Computed values

LAK on r2SCAN geometries run on 3C-SiC crystal (F-43m) with 1.5×10²¹ manganese atoms per cubic centimeter incorporated on 3.12% of its carbon sites, periodic array of neutral dopants, undoped r2SCAN lattice, site symmetry m, no SOC (remark: not checked against measurements; another form is close in energy, and other methods may prefer it; the valence band edge is ill-defined) finished: calculated mean energy of the lowest majority-spin Mn d gap level relative to the VBM = 0.28 eV, calculated bottom of the lowest majority-spin Mn d level in the gap (above the valence band edge) = -0.57 eV, calculated top of the lowest majority-spin Mn d level in the gap above the valence band edge = 0.68 eV, occupancy of the lowest-energy majority-spin Mn d level within the gap = 100 %, share on Mn of the lowest majority-spin Mn d level in the gap = 62 %